formula & symmetry & case & functional & remark & result \\
\hline
C$_{8}$H$_{8}$Br$_{4}$ & P2$_{1}$/c, monoclinic & under biaxial strain of +2.25% in the (001) plane & rVV10 & - & harmonic mean of the directional hole effective masses 1.581 m0; strain energy per atom 1.037 meV atom⁻¹; average in-plane stress (tensile positive) 0.522 GPa \\
Y3FeAl5 & P-62m & - & GGA-PBEsol & not the ground state & Poisson's ratio (Voigt–Reuss–Hill average) 0.224; polycrystalline longitudinal sound velocity 6.096 km s⁻¹; polycrystalline transverse sound velocity 3.634 km s⁻¹; Θ$_{D}$ (elastic) 443.6 K \\
Mn$_{2}$N & P$\bar{3}$1m, trigonal & 120° spin structure & AM05 & - & magnetization M 0.00 μB per atom \\
BiLu$_{2}$N & P4/nmm, tetragonal & - & rev-vdW-DF2 & - & enthalpy of formation -1.34 eV/atom \\